[PBEsol] Mn2AlSi2 in P-3m1 (remark: not the ground state; without LO-TO splitting): highest phonon wavenumber at q = 0 (without LO–TO splitting) = 454 1/cm
[PET-MAD-S 1.6 (machine-learned potential)] cubic Sn2Rh in Fm-3m, No. 225, biaxially strained by -1% in the (001) plane (remark: without LO-TO splitting): highest phonon wavenumber at q = 0 (without LO–TO splitting) = 168 1/cm